When the (1 0 3) surface plane of ThCr2Si2-type BaPd2As2 (I4/mmm) is calculated with DFT-r2SCAN, the E_vac − EF is 3.42 eV.

When the (10-17) surface plane of BaPt3 (R-3m) is calculated with DFT-r2SCAN, the E_vac − EF is 2.46 eV.

We ran DFT-PBE on the (0001) surface of 1T-VS2 (P-3m1) and found that its E_vac − EF is 5.52 eV.

We ran r2SCAN+rVV10 on the (0 0 1) surface plane of LaSnTe3 (P4/nmm) and found that its E_vac − EF is 4.30 eV.

When the (1 0 3) surface plane of CsPt2P2 (I4/mmm) is calculated with r2SCAN+rVV10, the E_vac − EF is 3.83 eV.

When the (10-10) surface plane of C14 CeOs2 (P63/mmc) is calculated with DFT-PBE, the E_vac − EF is 3.01 eV.

When the (110) surface of TiMo2 (I4/mmm) is calculated with DFT-PBE, the E_vac − EF is 4.47 eV.

When the (0 0 1) surface plane of KAlGe (P4/nmm) is calculated with DFT-r2SCAN, the E_vac − EF is 1.43 eV.